Computed values

RuPt2NiAl4 (I4/mmm), neutral Ni-on-Ru antisite, 32-atom cell by r2SCAN+rVV10 => mean density of states in a window of roughly ±0.4 eV centred on E$_{F}$ 0.363 states/eV per atom